Q: What does r2SCAN with HSE06 band edges give for Ba incorporated on the Sn sublattice in rutile SnO2 (optimal growth conditions for doping, Ba at -5.59 eV and Sn at -3.41 eV on a chemical-potential scale where the pure elements are 0) (remark: not checked against measurements)?
A: The energy of formation for net charge +2 with the electron chemical potential at the VBM is 6.13 eV, the energy of formation for net charge +1 with the electron chemical potential at the VBM is 7.00 eV, the energy of formation for net charge 0 with the electron chemical potential at the VBM is 7.41 eV, the energy of formation for net charge -1 with the electron chemical potential at the VBM is 8.45 eV, the energy of formation for net charge -2 with the electron chemical potential at the VBM is 10.41 eV and the formation energy with the Fermi level at midgap is 7.02 eV.

Q: What does HSE06 on r2SCAN geometries give for an O atom (bonded to 2 In and 1 Ga; 2.89 Å from the defect) at interstitial H (charge -1; as a hydroxyl; nearest metals Ga at 2.3 Å, Ga at 2.5 Å, Zn at 2.8 Å, In at 2.9 Å and In at 3.0 Å) in amorphous InGaZnO4 (remark: such values missed their lab check; a learned potential made the glass; it may ionize in a larger cell; metals trap two of the electrons, and in HSE06 such forms are almost never as stable as charge +1; includes a lasting rearrangement of the glass)?
A: The C_Q (e²qQ/h) of ¹⁷O is -5.58 MHz.

Q: What does LAK give for an O vacancy in a stack of amorphous HfO2 between TaN(001) electrodes with 4.8 more O per nm² (5.7 Å from the electrode's outer plane at interface 1, in the amorphous HfO2, at a site bonded to 3 Hf, 8.0×10¹³ per cm²) (remark: one site in one model; only metastable here; includes a wider rearrangement of the stack; not checked against measurements)?
A: The defect formation energy at the electrode Fermi level, referenced to O2 molecules is 6.49 eV, the oxygen scavenging energy of this site, with the O filling an existing N vacancy of the electrode (negative = favorable) is 4.85 eV and the E(O moved to nearer interface) − E(O at this site) is 3.10 eV.

Task: estimate the HSE06 on r2SCAN geometries result for the As recoil in GaAs (F-43m, #216) (primary knock-on atom with 4 bonds to Ga, given 15.7 eV of kinetic energy along [0.17 -1 0.01], 48° from head-on with a bonded neighbor, aimed 1.6 Å wide of the Ga atom 4.4 Å ahead, one 144-atom simulation at 0 K) (remark: not checked against measurements).
Answer: maximum potential energy along the trajectory relative to the perfect crystal 12.59 eV

Q: What does r2SCAN give for HfO2 (polar orthorhombic Pca2₁) doped with Sm on 12.5% of the cation sublattice and charge-balanced by vacancies on 3.12% of O sites (relaxed lattice parameters and positions (zero stress), one Hf28Sm4O62 SQS, no configurational averaging) (remark: not checked against measurements)?
A: The average high-frequency dielectric constant ε∞ is 4.60.

Task: estimate the r2SCAN result for an O dangling bond (backed by one Si) with added CH3 near the interface of SiO2 on Si(001) (4.0 angstroms inside the SiO2 (amorphous) from interface 1) (remark: one site in one model; the site was built around H, so may be tight; a lower structure may be missing; not checked against measurements).
Answer: passivation reaction energy (negative if exothermic) exchanging atoms with graphite and H2 molecules (Fermi level at mid-gap of Si) -1.25 eV and ΔE_rxn for passivation (CH4 in, 1/2 H2 out, EF at Si midgap, neg. = exothermic) -0.01 eV

Task: estimate the ωB97X-D3(BJ) result for the product complex of the gas-phase protolysis Mo(CH2CHCH2)Cp(CO)2 + CH3OH → Mo(CH3O)Cp(CO)2 + CH3CHCH2 (spin multiplicity 1).
Answer: H-C bond distance (bond that forms during the reaction) 1.10 angstrom and H–C Mayer BO (bond made in the reaction) 0.96

Task: estimate the PBEsol (partly with r2SCAN force constants) + T-matrix and Boltzmann transport result for the Cu interstitial in 3C-SiC (charge state +1, free-carrier scattering neglected, defect concentration 1 × 10²⁰ cm⁻³) (remark: the same calculation in r2SCAN missed its lab check on dopants that give free carriers; the defect's scattering is probably a little low; may not be converged in the phonon mesh).
Answer: loss of lattice thermal conductivity (LTC) at 300 K 58 % and 300 K thermal resistivity rise due to defects 2.8 m K/kW

Q: What does optB88-vdW//PBE0-D3(BJ) give for the gas-phase reaction SiCl3CH2CHCH2 → CH2CHCH2Cl + SiCl2 (remark: the same calculation in ωB97M-V missed its lab check on main-group barriers; the saddle lies below the separated products)?
A: The ΔH‡(298 K), single step is 276.2 kJ/mol.

Q: What does HSE06 on r2SCAN geometries give for an In atom (bonded to 5 O; to 6 O without the defect; 2.80 Å from the defect) at an O vacancy holding one H (charge -1; as H on metal; the missing O was bonded to 1 In, 2 Ga and 1 Zn; nearest metals Zn at 1.5 Å, Ga at 1.8 Å, Ga at 2.1 Å, Zn at 2.6 Å and In at 3.6 Å) in amorphous 2:3:1 indium-gallium-zinc oxide (remark: such values missed their lab check, which had only other elements; a learned potential made the glass; metals trap two of the electrons, and in HSE06 such forms are almost never as stable as charge +1)?
A: The ¹¹⁵In C_Q is 173 MHz.

Task: estimate the LC-ωPBE-D3(BJ)/SMD//B3LYP-D4 result for the aqueous reaction CH3COOH + Si(CH3)(OSiH3)3 → Si(CH3)(OSiH3)2(OC(O)(CH3)) + SiH3(OH) (undissociated molecules at 1 mol/L in pure water, no explicit solvent) (remark: checked against only a few measurements).
Answer: Gibbs free energy of reaction at 25 °C 27.4 kJ/mol

Task: estimate the r2SCAN result for an O atom (bonded to 1 In and 3 Zn; 3.06 Å from the defect) at interstitial H (charge +1; as a hydroxyl; nearest metals Zn at 2.5 Å, Zn at 2.5 Å, Zn at 2.6 Å, Zn at 2.6 Å and Zn at 2.6 Å) in amorphous In-Zn mixed oxide with a molar In-to-Zn ratio of 1:3 (remark: such values missed their lab check; a learned potential made the glass; includes a lasting rearrangement of the glass).
Answer: C_Q (e²qQ/h) of ¹⁷O 2.66 MHz and asymmetry parameter of the nuclear quadrupole interaction 0.39

Q: What does r2SCAN+rVV10 give for a 5-layer stack of BN in Ab Ca Ac Ca Ab stacking (sites labeled bottom to top, uppercase for anions and lowercase for cations) (remark: not checked against measurements)?
A: The difference in mean electrostatic potential at the atomic sites (layer 5 minus layer 4, counted from the bottom) is 90.9 mV and the charge transfer (CT) in electrons from lower layer 4 to upper layer 5 is -2.96 ×10¹² cm⁻².

Task: estimate the RPBE//rev-vdW-DF2 result for *SiN(C(CH3)(NCH3))(CH3) dissociation to *Me-amd + *Si on Rh(111) (Me-amd: N,N'-dimethylacetamidinate).
Answer: intrinsic activation energy of the surface step, from the adsorbed reactant 0.72 eV

Task: estimate the HSE06 on r2SCAN geometries result for an extra Sc atom in hydrogenated amorphous silicon carbonitride (SiCN:H) with 39% H (charge +1, mean over cells) (remark: not checked against measurements; the glass is a bond-switching model; an electronic state is unsure).
Answer: barrier to diffuse 10 Å from its lowest-energy site 4.00 eV

Task: estimate the RPBE on r2SCAN geometries result for Cu incorporated on the vanadium sublattice in VN (P-6m2, #187) (remark: not checked against measurements).
Answer: E_sol(Cu), μ_Cu = E_bulk(Cu), μ_V = E_bulk(V) 4.46 eV

Task: estimate the r2SCAN+rVV10 result for the reaction Si-OH + H2 → Si-H + H2O of one molecule with one Si-OH bond in Si36O75H6 model of amorphous SiO2 with a 1:6 OH-to-Si ratio (at one 1.62 Å bond picked for a low transition state, with the attacked Si bonded to 4 O, and the leaving O to 1 H and 1 Si at an angle of 114° to the bond, at the transition state) (remark: the glass is a bond-switching model; the highest of 2 saddles).
Answer: ν_imag (rest of the glass frozen) 1174 1/cm, distance between the attacked Si and the leaving O 1.77 angstrom, Si–H attack distance (target atom to the attacking atom of the molecule) 1.72 angstrom, distance d(H–H) between the molecule's attacking atom and the atom being transferred 1.14 angstrom and distance of the transferred hydrogen atom from the leaving oxygen atom 1.13 angstrom

Task: estimate the PBE0-D3(BJ)/SMD//B3LYP-D4 with no outer waters result for the aqueous conversion of [Co(C3H4N2)2(H2O)4]²⁺ (octahedral, quartet, ligand bound by 2 ring N, protonated at ring N ×2) to [Co(C3H4N2)2(H2O)3]²⁺ (trigonal bipyramidal, quartet, ligand bound by 2 ring N, protonated at ring N ×2) (balanced by liquid water; ligand, in any protonation state: imidazole) (remark: not checked against measurements).
Answer: standard-state Gibbs free energy change (25 °C) 12.6 kJ/mol

Q: What does r2SCAN+rVV10 give for the reaction SiHCl3(g) → SiCl3* + H* (dissociative adsorption) at the two atoms of one dimer (bare Si and bare Si) on Si(001)-(2×1):H surface, apart from the reacting sites (in-plane supercell area 2.36 nm²)?
A: The bond distance of the new Si-Si bond in the product state is 2.34 angstrom and the interatomic distance of the newly created H-Si bond in the reaction product is 1.49 angstrom.

Task: estimate the LC-ωPBE-D3(BJ)/SMD//B3LYP-D4 with no outer waters and a literature proton hydration energy result for [Al(H2O)6]³⁺(aq) ⇌ [Al(OH)(H2O)5]²⁺(aq) + H⁺(aq) (remark: the same calculation in ωB97M-V/SMD missed its lab check; the method's mean absolute error on like measurements is 4.1 log units).
Answer: pKa (25 °C) 0.0

Q: What does r2SCAN+rVV10//rev-vdW-DF2 give for the breakup of a C6 chain into 2 CCC units (all species adsorbed) on the (0001) face of ruthenium (chain-C6: a chain of bare carbon atoms) (remark: not checked against measurements)?
A: The reaction energy for separately adsorbed reactants and products is -0.49 eV.

Q: What does transition-state theory on optB88-vdW//r2SCAN+rVV10 give for the reaction HfCl4 → HfCl3* + Cl* at a full inhibitor layer of pyrrole (bound by pyrrole → C4H4N* + ½ H2; 4.0 per nm²), less one molecule per cell, on clean copper (111) surface (1.48 nm² supercell, gas pressure 10 Pa) (remark: not checked against measurements; an unconfirmed saddle; the inhibitors move aside, over an unknown barrier; with estimated vibrations)?
A: The Arrhenius activation energy at 250 °C, relative to the adsorbed state is 1.16 eV, the log10 of the surface reaction rate constant relative to the adsorbed state, k in s⁻¹, T = 250 °C is 1.9, the log10 of the back-reaction rate constant in s⁻¹ at 250 °C is 5.9 and the log10 of the one-way (forward) rate per site in s⁻¹ at 250 °C, with no reverse reaction is 1.9.

Task: estimate the optB88-vdW//rev-vdW-DF2 result for C2H4* on W(110) (remark: the same calculation in rev-vdW-DF2 missed its lab check on binding energies).
Answer: ΔG of adsorption at 200 °C and a pressure of 10 Pa, harmonic adsorbate model -0.51 eV, ΔG of adsorption at 300 °C and a pressure of 10 Pa, harmonic adsorbate model -0.25 eV and ΔG of adsorption at 400 °C and a pressure of 10 Pa, harmonic adsorbate model 0.00 eV

Q: What does r2SCAN give for InP (F-43m, #216) (tensile loading in the [210] direction, uniaxial stress state)?
A: The In-P bond length (most elongated bond of this type) under a tensile strain of 0% is 2.558 angstrom, the In-P bond length (most elongated bond of this type) under a tensile strain of 1% is 2.563 angstrom, the In-P bond length (most elongated bond of this type) under a tensile strain of 2.5% is 2.572 angstrom, the In-P bond length (most elongated bond of this type) under a tensile strain of 5% is 2.589 angstrom, the In-P bond length (most elongated bond of this type) under a tensile strain of 7.5% is 2.609 angstrom and the In-P bond length (most elongated bond of this type) under a tensile strain of 10% is 2.631 angstrom.

Q: What does ωB97M(2)//PBE0-D3(BJ) give for the gas-phase reaction GeCl3(NEt2) → GeCl3(NHEt) + C2H4 (remark: not checked against measurements)?
A: The one-step activation enthalpy at 298 K is 300.2 kJ/mol.

Q: What does r2SCAN give for F on N's site in wurtzite GaN (P63mc) (charge +2)?
A: The F–Ga distance to the 3 nearest Ga neighbors is 2.20 angstrom, the stretching force constant between fluorine and each of its 3 nearest gallium atoms is -0.5 eV/Å², the separation between fluorine and its 4th closest neighboring gallium atom is 2.29 angstrom and the spring constant along the line from fluorine to the 4th closest gallium atom is -0.9 eV/Å².

Q: What does r2SCAN+rVV10//rev-vdW-DF2 give for atomic I overlayer on the Al-terminated (001) plane of theta-phase CuAl2 (slab cell with a surface area of 1.46 nm²) (remark: not checked against measurements)?
A: The average formation energy per adsorbate with respect to I2 gas, 6.2 adsorbates/nm² is -1.72 eV and the average formation energy per adsorbate with respect to I2 gas, 6.8 adsorbates/nm² is -1.60 eV.

Task: estimate the RPBE//rev-vdW-DF2 result for the reaction Ta(N(CH3)2)4N* → Ta(N(CH3)2)3N* + N(CH3)2* on N-terminated ε-TaN(10-11) (remark: no saddle, as the path falls straight to the products; the top lies below the separated reactants or products).
Answer: barrier along the proposed path, relative to the adsorbed reactant -0.25 eV

Task: estimate the LC-ωPBE-D3(BJ)/SMD//B3LYP-D4 result for the aqueous cleavage of the Si-O bond of SiF-O at a corner of the cage Si4O6, whose other corners bear H (a cluster model of SiO2) by OH⁻ (explicit solvation by 3 further H2O, 1 mol dm⁻³ etchant, by an associative mechanism) (remark: this method missed its lab check; the change with temperature is unreliable).
Answer: decadic logarithm of the Eyring–Polanyi rate per bond in s⁻¹ at 80 °C with etchant at 1 mol dm⁻³ 5.1

Task: estimate the r2SCAN-D4/SMD//B3LYP-D4 result for the oxidation of the Ge–Si bond in the SiGe cluster model Ge(OH)2F-SiH3 by H2O2 in aqueous solution (1 M etchant, +3 explicit H2O, multi-step oxidation) (remark: this method missed its lab check; ωB97M-V's barriers for Ge and SiGe are far above those from measured etch rates).
Answer: overall free-energy barrier ΔG‡ (25 °C, largest climb from the reactants or any earlier minimum) 40.7 kJ/mol and decadic logarithm of the Eyring–Polanyi rate per bond in s⁻¹ at 25 °C with etchant at 1 mol dm⁻³ 5.7

Task: estimate the ωB97X-D3(BJ) result for the transition state of the gas-phase oxidative addition NbCp(CO)3 + Si2H6 → Nb(SiH3)2Cp(CO)3 (on the singlet potential energy surface).
Answer: absolute value of the imaginary frequency 338 1/cm and total Hirshfeld charge of the reactant 1 fragment 0.07 e

Task: estimate the r2SCAN-D4//PBE0-D3(BJ) result for the gas-phase reaction Cu(dmap)2 → Cu(CH3N(CH3)CH2CHO)(dmap) + CH3 (dmap: 1-dimethylamino-2-propoxide) (remark: not checked against measurements; a species has a lower, rearranged form).
Answer: molar reaction enthalpy at 298 K 284.4 kJ/mol